Calculated properties

Formula	Space group	Method	Result
Ag₃BiCd₂O₆	C2/m	GW (G0W0@HSE06)	theoretical Eg^dir 1.61 eV
CaVO₂	R-3m	r2SCAN+SOC	anisotropy constant K 0.11 MJ/m³; magnetic anisotropy ΔE 0.033 meV per magnetic atom
C₆H₁₀MnN₈O	P-1	r2SCAN+SOC	anisotropy constant K 0.014 MJ/m³; magnetic anisotropy ΔE 0.022 meV per magnetic atom
RaGdFe₂O₅	P4/mmm	r2SCAN+U shifted to the HSE06 gap	optical constant n at 589 nm 1.74
CaLaCo₄	R3m	r2SCAN+SOC	anisotropy constant K 0.68 MJ/m³; magnetic anisotropy ΔE 0.10 meV per magnetic atom; anisotropy field 2.9 T; hardness parameter κ 1.57; theoretical (BH)_max 69 kJ/m³
tetragonal MnV₂O₄	I4₁/a	r2SCAN+U shifted to the HSE06 gap	lowest photon energy with direct absorption coefficient α_dir ≥ 1 μm⁻¹ 2.86 eV; theoretical offset of the absorption onset above the band gap 0.07 eV; lowest photon energy with direct absorption coefficient α_dir ≥ 10 μm⁻¹ 2.92 eV; direct optical absorption coefficient α at λ = 589 nm 0.00 per μm; photovoltaic efficiency limit of a 0.5 μm film from direct optical transitions 6.1 %
ScMnNi	Imma	r2SCAN+SOC	anisotropy constant K 0.60 MJ/m³; magnetic anisotropy ΔE 0.084 meV per magnetic atom; anisotropy field 1.9 T; hardness parameter κ 1.11; theoretical (BH)_max 121 kJ/m³
HfNiIr	Cmcm	DFT-r2SCAN	principal EFG component Vzz at the Hf site -6.59 ×10²¹ V/m²; magnitude of CQ(Hf) 537 MHz; highest zero-field quadrupole resonance frequency of the Hf nuclei 104 MHz